First-principles data

Compound & System & Theory & Remark & Result \\
\hline
bare β-Si$_{3}$N$_{4}$ (0001) surface & N atom (bonded to 2 C and Ti, and to Si of the surface; one of 3 alike) of intact adsorbed Ti(NMe2)4, coverage 0.67 × 10¹⁴ cm⁻² & HSE06 ΔSCF on r2SCAN+rVV10 geometries & its lab check passed, but had no case like this; the surface is metastable, as it has a lower form; at best metastable, as a reacted form is lower & core-level N 1s binding energy (from the vacuum level of the adsorbate-free surface, calibrated to one measured line) 405.42 eV; core-level N 1s binding-energy shift (relative to the substrate's own line) 2.76 eV \\
monoclinic HfO$_{2}$($\bar{1}$11) hydroxylated to 2.3 bridged and 2.3 terminal OH groups/nm² & N atom (in C4H12N2Zr; bonded to 2 C and Zr, and to Hf of the surface) of the adsorbed product of the step O-H* + O-Zr(NMe2)3* → (O)2Zr(NMe2)2* + HNMe2 (earlier: Zr(NMe2)4 binds at O-H and loses NMe2 as HNMe2), coverage 0.76 × 10¹⁴ cm⁻² & PBEsol ΔSCF on r2SCAN+rVV10 geometries & its lab check passed, but had no case like this; the product may have lower forms & core-level N 1s binding energy (from the vacuum level of the adsorbate-free surface, calibrated to one measured line) 403.15 eV \\
TiN(100) (clean surface) & surface N atom (bonded to 5 Ti, and to C of the adsorbate; level with the adsorbate-free surface's top heavy atom) beside intact adsorbed CH2, coverage 0.86 × 10¹⁴ cm⁻² & PBEsol ΔSCF on r2SCAN+rVV10 geometries & its lab check passed, but had no case like this & core-level N 1s binding energy (from the Fermi level, calibrated to one measured line) 398.12 eV; core-level N 1s binding-energy shift (relative to the substrate's own line) 0.69 eV \\
bare, unpassivated ($\bar{1}$11) surface of the monoclinic polymorph of ZrO$_{2}$ & N atom (bonded to 2 N, and to Zr of the surface) of intact adsorbed benzotriazole, coverage 0.75 × 10¹⁴ cm⁻² & HSE06 ΔSCF on r2SCAN+rVV10 geometries & its lab check passed, but had no case like this; less sure, as electrons probably drifted into a level that the hole pulls down & core-level N 1s binding energy (from the vacuum level of the adsorbate-free surface, calibrated to one measured line) 407.04 eV \\
bare α-quartz SiO2(0001), closed by siloxane bridges & N atom (in C2H6N; bonded to 2 C, and to Si of the surface) of the adsorbed product of the step SiMe3(NMe2) → SiMe3* + NMe2*, coverage 0.70 per nm² & HSE06 ΔSCF on r2SCAN+rVV10 geometries & its lab check passed, but had no case like this; the product may have lower forms & core-level N 1s binding energy (from the vacuum level of the adsorbate-free surface, calibrated to one measured line) 404.18 eV \\